## 4H-SiC (space group P63mc), C on Si's site next to Mg on Si's site, on the hexagonal site of Si and the quasi-cubic site of Si, net spin 3 μB at charge +1 and 2 μB at charge 0
HISS results
remark: the spin is unsure; such values missed their lab check
vertical transition energy for radiative electron capture, initial charge state +1: 2.73 eV
vertical optical ionization energy, electron to the conduction band, initial charge state 0: 3.57 eV
vertical photoluminescence energy for hole capture at charge 0: 0.11 eV
vertical excitation energy from the VBM to the defect level, initial charge state +1: 0.95 eV

## α-gallium mononitride, boron on the gallium site paired with lithium on the gallium site, μ_tot(q = +1) = 1 μB, μ_tot(q = 0) = 0 μB, q = 0 in a metastable atomic configuration
HSE06 results
remark: the same atoms are lower as another defect; such energies were too low in their lab check
vertical transition energy for radiative electron capture, initial charge state +1: 0.57 eV
vertical optical ionization energy, electron to the conduction band, initial charge state 0: 2.91 eV
vertical photoluminescence energy for hole capture at charge 0: 0.30 eV
vertical excitation energy from the VBM to the defect level, initial charge state +1: 2.65 eV

## low quartz (silicon(IV) oxide), vacant silicon site paired with the hydrogen interstitial, μ_tot(q = -2) = 1 μB, μ_tot(q = -3) = 0 μB, q = -2 in a metastable atomic configuration
DD-r²SCAN results
remark: one charge is never the lowest (negative U); an unsure charge correction; such values missed their lab check
vertical transition energy for radiative electron capture, initial charge state -2: 2.95 eV
vertical optical ionization energy, electron to the conduction band, initial charge state -3: 5.86 eV
vertical photoluminescence energy for hole capture at charge -3: 4.72 eV
vertical excitation energy from the VBM to the defect level, initial charge state -2: 7.63 eV

## monoclinic zirconium(IV) oxide (space group No. 14), tantalum on the zirconium site, overall spin moment 0 μB when the defect charge is +1, 1 μB when it is 0
DD-r²SCAN results
remark: such values missed their lab check
vertical transition energy for radiative electron capture, initial charge state +1: 0.25 eV
vertical optical ionization energy, electron to the conduction band, initial charge state 0: 1.95 eV

## beta-Ga2O3 (space group C2/m), Sr on Ga's site, on the Ga site with 6 O neighbours at a mean 2.00 Å, net spin 1 μB at charge 0 and 0 μB at charge -1
DD-r²SCAN results
remark: the same atoms are lower as another defect; such values missed their lab check
vertical transition energy for radiative electron capture, initial charge state 0: 2.51 eV
vertical optical ionization energy, electron to the conduction band, initial charge state -1: 5.09 eV

## hafnium zirconate (space group No. 7), vacant oxygen site paired with the hydrogen interstitial, on the O sublattice with 2 Hf and 1 Zr neighbours, average bond length 2.11 Å, total magnetization 0 μB for q = +3 and 1 μB for q = +2
DD-r²SCAN results
remark: one charge is never the lowest (negative U); the pair isn't bound at some charges; the host also self-traps holes; such values missed their lab check
vertical photoluminescence energy for hole capture at charge +2: 2.84 eV
vertical excitation energy from the VBM to the defect level, initial charge state +3: 5.29 eV

## baddeleyite-type hafnium(IV) oxide, oxygen divacancy, first O site 4-coordinate by Hf, mean 2.20 Å, second O site 3-coordinate by Hf, mean 2.08 Å, spin-only moments 0 μB (charge +2) and 1 μB (charge +1), charge +2 in a higher-lying local minimum
HISS results
remark: the pair isn't bound at some charges; such values missed their lab check
vertical transition energy for radiative electron capture, initial charge state +2: 1.47 eV
vertical optical ionization energy, electron to the conduction band, initial charge state +1: 3.23 eV

## diamond cubic elemental silicon, substitutional antimony paired with the carbon interstitial, overall spin moment 0 μB when the defect charge is +1, 1 μB when it is 0
HSE06 results
remark: such energies were too low in their lab check
vertical transition energy for radiative electron capture, initial charge state +1: 0.37 eV
vertical optical ionization energy, electron to the conduction band, initial charge state 0: 0.66 eV
vertical photoluminescence energy for hole capture at charge 0: 0.48 eV
vertical excitation energy from the VBM to the defect level, initial charge state +1: 0.77 eV